[DFT (PBEsol)] Sn2TaNbO7 (Cm) (remark: without LO-TO splitting): highest phonon wavenumber at q = 0 (without LO–TO splitting) = 812 cm^-1
[hybrid DFT (HSE06)] PbSnS2 (R3m) (remark: without LO-TO splitting): highest phonon wavenumber at q = 0 (without LO–TO splitting) = 250 cm^-1
[hybrid DFT (HSE06)] TiV2Ga3 (Cmmm), +1.2% axial strain in the [010] direction (remark: without LO-TO splitting): highest phonon wavenumber at q = 0 (without LO–TO splitting) = 324 cm^-1
[DFT (PBEsol)] Li3H3I2ClBr3 (Cm) (remark: without LO-TO splitting): highest phonon wavenumber at q = 0 (without LO–TO splitting) = 2383 cm^-1